First-principles data

compound	symmetry	theory	result
HgMn4Cl8	C2/m	r2SCAN+U	abs(m_spin) on Mn (SOC) 4.50 μB
Mg3NiIr2	Cmmm	r²SCAN	abs(m_spin) on Ni (SOC) 0.45 μB
Tl3MnIn3Br8	R-3m	r2SCAN+U+rVV10	abs(m_spin) on Mn (SOC) 4.59 μB
FeSn(BO3)2	P-1	r2SCAN+U	abs(m_spin) on Fe (SOC) 3.52 μB
FeNi4Pt	C2/m	r²SCAN	abs(m_spin) on Fe (SOC) 3.20 μB; abs(m_spin) on Ni (SOC) 0.80 μB; abs(m_spin) on Pt (SOC) 0.39 μB; net spin magnetisation including spin-orbit coupling 6.38 μB per formula unit
Tl2ReF7	C2/c	r²SCAN	abs(m_spin) on Re (SOC) 0.95 μB; net spin magnetisation including spin-orbit coupling 1.96 μB per formula unit
CeVSbO6	P-31c	r2SCAN+U	abs(m_spin) on Ce (SOC) 0.27 μB; abs(m_spin) on V (SOC) 1.39 μB; net spin magnetisation including spin-orbit coupling 1.99 μB per formula unit
K3Ca2NpO6	C2/m	r2SCAN+U	abs(m_spin) on Np (SOC) 1.73 μB; net spin magnetisation including spin-orbit coupling 1.88 μB per formula unit